Calculated properties

At the PET-OMat-S (machine-learned potential) level, Al2As3Ga2P (space group Pmm2, orthorhombic) shows a volume of 22.9 Å³ per atom.

According to PBEsol, Ni6BiSb (space group Cmmm) (remark: without LO-TO splitting) has a highest-frequency Γ mode without LO–TO splitting of 252 cm-1.

At the r2SCAN level, CrF6Ge (space group P-1, triclinic) (lattice fixed to that of CuGeF6) (remark: without LO-TO splitting) shows a highest-frequency Γ mode without LO–TO splitting of 652 cm-1.

According to HSE03, CGaLu3 (space group Pm-3m, cubic) has a D(E) averaged from about 0.2 eV below to about 0.2 eV above EF of 0.086 states/eV per atom.

At the PBEsol level, GeO7Sc2Ti (space group Cm, monoclinic) shows a B0 of 145 GPa.

At the SevenNet-0 (machine-learned potential) level, FeNi2Te3 (space group R-3c, rhombohedral) shows a volume of 18.3 Å³ per atom.

At the r2SCAN level, BiO4Rb2Sb (space group C2, monoclinic) (uniaxial strain ε = -1.5% along [100]) shows a static dielectric constant of 10.5.

According to evGW@r2SCAN, orthorhombic CaZrO3 (space group Pnma) has a computed Eg of 6.45 eV.

At the PBEsol level, Al5CuTi (space group P4/mmm, tetragonal) shows a D(E) averaged from about 0.2 eV below to about 0.2 eV above EF of 0.594 states/eV per atom.

At the r2SCAN level, Cu2Si2Zr (space group I4/mmm, tetragonal) shows a ρλ along the c-axis of 27.66 10⁻¹⁶ Ω m².

According to r2SCAN, InGaN2 (space group R-3m) (+0.8% biaxial strain in the (10-10) plane) has a volume of 11.1 Å³ per atom.

According to PET-OMAD-S (machine-learned potential), AsCdInS (space group R3m, rhombohedral) (lattice fixed to that of CdInPS) has a lowest zone-centre optic mode frequency (negative when imaginary) of 31.82 cm-1.